Simulation summary

r2SCAN predicts that Cs4(O2)6Br [Im-3, No. 204] has a computed direct gap Eg^dir of 0.61 eV.